When the reaction CoH(PF3)4* → CoH(PF3)3* + PF3* on Co/Si-terminated CoSi(100) precovered with 3.8 I per nm² (1.56 nm² cell) is calculated with rev-vdW-DF2 (remark: the search may have missed a lower arrangement of the layer), the TS Co···P distance (bond cleavage) is 3.10 Å, the ν_imag of the transition state (magnitude, slab frozen) is 66 cm^-1, the transition-state net Bader charge of the adsorbate is -0.45 e and the E_ZPE(TS) − E_ZPE(IS) is -0.07 eV.